Simulation summary

beta-Si3N4 (P63/m), Al on Si's site next to Mg on Si's site by HSE (remark: the host may rearrange around Al_Si–Mg_Si(+1); shallow levels aren't counted) → highest stable charge state 1 e
diamond cubic Si (Fd-3m), Se on Si's site next to a vacancy of Si by HSE (remark: shallow levels aren't counted) → highest stable charge state 1 e, minimum stable defect charge q -1 e